Task: estimate the r2SCAN+D3(BJ) result for a 2D sheet of Pt4S3Se5 in Pm (2 layers).
Answer: cleavage energy 0.46 J/m2

Q: What does HSEsol+SOC give for Ag2AuVS4(100) surface in I-42m (11.1 Å film) (remark: doubtful: this k-mesh is coarse for a metal)?
A: The IP is 6.44 eV.